ordered Hf0.5Zr0.5Li (P4mm, no. 99) / r²SCAN+SOC / density of states within about 0.2 eV of the Fermi level: 0.519 states/eV per atom / mean Fermi velocity: 3.127 10⁵ m/s
Al3BSb4 (R3m) / MACE-MPA-0 (machine-learned potential) / formation energy: 0.09 eV per atom